DFT results

Crystal	Case	Method	Remark	Lowest resonant phonon-scattering frequency (sharp or broad, from the scattering phase shifts) [THz]
cassiterite (tin dioxide)	copper-on-tin substitution, charge -1, 2 unpaired electrons	PBEsol (partly with r2SCAN force constants) + T-matrix	not checked against measurements; the defect's scattering is probably a little low; a charged defect's resonance can depend on the cell's size; leaves out scattering by the defect's spin or reorientation	4.2